DFT results

crystal & case & theory & remark & result \\
\hline
unsupported (112) nanosheet comprising 8 cationic layers of t-ZrO$_{2}$ (P42/nmc) & indexed on a 3.6 × 3.6 × 5.2 Å cell, with 1 HCl taken up on each face per 37 Å² cell & r2SCAN+rVV10 & not checked against measurements; it may have no barrier to the lower form; sensitive to the arrangement of H; only metastable & mean bond length of Cl bound to 1 cation (at the face with the higher vacuum level) 2.41 Å; mean Bader charge of Cl bound to 1 cation (at the face with the higher vacuum level) -0.66 e; average bond length of 3-fold coordinated O at the surface with the higher vacuum level 2.10 angstrom; mean Bader charge on O atoms coordinated to 3 cations on the higher-vacuum-level face -1.30 e; average bond distance d$_{avg}$ on the higher-vacuum-level face for OH coordinated by 1 cation 1.92 angstrom; average partial charge (Bader) on OH attached to 1 cation on the face where the vacuum level is higher -0.62 e \\
unsupported (112) nanosheet comprising 8 cationic layers of t-Hf$_{0.5}$Zr$_{0.5}$O$_{2}$ (P42/nmc) & indexed on a 3.6 × 3.6 × 5.2 Å cell, Hf and Zr in alternate planes, with 3 HCl taken up on each face per 37 Å² cell & r2SCAN+rVV10 & not checked against measurements; it may have no barrier to the lower form; only metastable & mean d(cation–Cl) for 1-coordinate Cl at the surface 2.60 angstrom; average Bader charge of surface Cl bonded to 1 cation -0.67 e; average metal–chlorine bond distance for surface Cl bonded to 3 cations 2.71 angstrom; mean QTAIM charge of surface Cl with 3 nearest-neighbour cations -0.68 e; average metal–oxygen bond distance for surface O bonded to 3 cations 2.07 angstrom; mean QTAIM charge of surface O with 3 nearest-neighbour cations -1.29 e \\
polar o-phase (Pca21) HfO$_{2}$ (111) film with 5 layers of metal ions and vacuum on both sides & polar axis c, with 1 HCl taken up on each face per 45 Å² cell & r2SCAN+rVV10 & not checked against measurements & mean bond length of Cl bound to 1 cation (at the polarization's negative face) 2.45 Å; mean Bader charge of Cl bound to 1 cation (at the polarization's negative face) -0.67 e; mean cation–O bond length for 2-coordinate O on the negatively polarized surface 1.98 angstrom; mean Bader charge q$_{B}$ of oxygen with 2 cation neighbours at the negatively polarised face -1.26 e; mean cation–O bond length for 3-coordinate O on the negatively polarized surface 2.11 angstrom; mean Bader charge q$_{B}$ of oxygen with 3 cation neighbours at the negatively polarised face -1.31 e \\